Computed values

Meep, on r²SCAN gives LaSSbTb in R3m an extinction ratio of the wire grid at 193 nm of 25.7 dB and a wire grid polarizer transmission (193 nm) of 28 %. Meep, on r²SCAN with the gap of HSE06 predicts that AgBrCl2Tl2 in Pnma has an extinction ratio of the wire grid at 193 nm of 36.1 dB and a wire grid polarizer transmission (193 nm) of 25 %. Meep, on r²SCAN+U with the gap of HSE06 predicts that Cu3Ti2Ta2O12 in Pn-3 (gap: HSE06, wavelength: 193, period: 100, width: 30, height: 200) has an extinction ratio of the wire grid at 193 nm of 54.5 dB and a wire grid polarizer transmission (193 nm) of 19 %. Meep, on r²SCAN gives FeO4W in P2/c an extinction ratio of the wire grid at 193 nm of 22.8 dB and a wire grid polarizer transmission (193 nm) of 30 %.